First-principles data

| Compound | Case | Method | Remark | E_ads of the molecule (negative = bound) [eV] |
|---|---|---|---|---|
| amorphous WO3 with 4.1 OH per nm² (a model of tungsten's native oxide), carrying the product of O-H* + Ru(C6H6)(chd) → O-Ru(C6H6)(chd·H)* | H2 adsorbed, 1.46 nm² periodic slab model | r²SCAN+rVV10 | not checked against measurements; one patch of a glass that a learned potential made | -0.09 |
| amorphous Si₂N₂O surface terminated with 1.7 NH₂, 3.4 OH and 3.4 NH groups per nm² | bis(ethylcyclopentadienyl)ruthenium adsorbed on a full inhibitor layer of (dimethylamino)trimethylsilane (bound by SiMe3(NMe2) + H* → SiC3H9* + C2H7N; 2.5 per nm²), less one molecule per cell,, 1.18 nm² periodic slab model | rev-vdW-DF2//r²SCAN+rVV10 | not checked against measurements; one patch of a glass that a learned potential made; the slab has a lower form | -0.64 |
| Ru (0001), bare | Co(CO)3(NO) adsorbed on a full inhibitor layer of (dimethylamino)trimethylsilane (bound by SiMe3(NMe2) → SiC5H14N* + ½ H2; 1.9 per nm²), less one molecule per cell,, 1.57 nm² periodic slab model | optB88-vdW//r²SCAN+rVV10 | not checked against measurements | -3.39 |
| W (110), bare | HfCl4 adsorbed on a full inhibitor layer of benzenethiol (bound by PhSH → C6H5S* + ½ H2; 2.0 per nm²), less one molecule per cell,, 1.48 nm² periodic slab model | r²SCAN+rVV10 | not checked against measurements | -3.19 |
| dried amorphous SiO₂ with 1.4 × 10¹⁴ free OH/cm² and strained, exposed surface Si | bis(ethylcyclopentadienyl)ruthenium adsorbed on a full inhibitor layer of butanethiol (bound by BuSH → C4H9S* + H*; 0.7 per nm²), 1.45 nm² periodic slab model | rev-vdW-DF2//r²SCAN+rVV10 | not checked against measurements; one patch of a glass that a learned potential made; the slab has a lower form | -0.82 |
| amorphous HfO₂ slab terminated by 6.7 F per nm² | methoxo(methyl)bis(methylcyclopentadienyl)hafnium adsorbed, 1.19 nm² periodic slab model | optB88-vdW//r²SCAN+rVV10 | not checked against measurements; one patch of a glass that a learned potential made; the slab has a lower form | -2.03 |
| Mo(110) with a (2×1) overlayer of 0.5 ML O in threefold hollow sites | MoO2Cl2 adsorbed on a full inhibitor layer of butanethiol (bound by BuSH → C4H9S* + ½ H2; 5.0 per nm²), 1.82 nm² periodic slab model | r²SCAN+rVV10 | not checked against measurements | -0.73 |
| a-Si₃N₄ with 4.3 NH₂/nm² and 4.3 NH/nm² | MoCl5 adsorbed on a full inhibitor layer of phenol (bound by phenol → C6H5O* + H*; 1.7 per nm²), 1.16 nm² periodic slab model | optB88-vdW//r²SCAN+rVV10 | not checked against measurements; one patch of a glass that a learned potential made; the slab has a lower form | -1.70 |
| hydroxylated hexagonal La2O3(0001), with 10.0 OH per nm² | (cyclopentadienyl)tris(dimethylamido)hafnium adsorbed, 1.20 nm² cell | optB88-vdW//r²SCAN+rVV10 | not checked against measurements; includes a rearrangement of the surface; the slab has a lower form; the surface has many forms, and lower ones may exist | -1.37 |
| bare Cu(111) | (cyclopentadienyl)trimethoxohafnium adsorbed on a full inhibitor layer of acetic acid (bound by AcOH → C2H3O2* + ½ H2; 6.7 per nm²), less one molecule per cell,, 1.48 nm² cell | r²SCAN+rVV10 | not checked against measurements | -0.82 |
| bare TiN(100) surface | H2 adsorbed on a full inhibitor layer of 1,3-dimethylimidazol-2-ylidene (bound by IMe → C5H7N2* + ½ H2; 3.4 per nm²), 1.78 nm² periodic slab model | r²SCAN+rVV10 | this method missed its lab check on layers' densities and losses | -0.08 |
| H/Si(110) (1 H on each first-layer Si) | Ge2H6 adsorbed, 1.25 nm² periodic slab model | r²SCAN+rVV10 | not checked against measurements | -0.24 |
| rutile SnO₂(110), hydroxylated (terminal OH: 4.7 nm⁻², bridging OH: 4.7 nm⁻²) | bis(cyclopentadienyl)ruthenium adsorbed, 1.29 nm² periodic slab model | HSE06-D3(BJ)//r²SCAN+rVV10 | not checked against measurements; an electron probably moves on adsorption; sensitive to the slab's thickness | -0.72 |
| Rh (111), bare | MoO2Cl2 adsorbed on a full inhibitor layer of aniline (bound by aniline → C6H6N* + ½ H2; 3.0 per nm²), 0.99 nm² periodic slab model | rev-vdW-DF2//r²SCAN+rVV10 | not checked against measurements; its electronic state is in doubt; r2SCAN+rVV10's magnetism here may be an artefact | -0.87 |
| bare cubic TaN(100), distorted | butanethiol adsorbed, 1.54 nm² cell | RPBE//r²SCAN+rVV10 | not checked against measurements; a structure isn't fully relaxed; its electronic state is in doubt; the ideal slab's distortion is peculiar to this cell | 0.00 |
| amorphous MoO3 with 4.1 OH per nm² (a model of molybdenum's native oxide), carrying the product of O-H* + Ru(C6H6)(chd) → O-Ru(C6H6)(chd·H)* | H2 adsorbed, 1.46 nm² periodic slab model | HSE06-D3(BJ)//r²SCAN+rVV10 | not checked against measurements; one patch of a glass that a learned potential made; the precursor's own reaction is doubtful | -0.17 |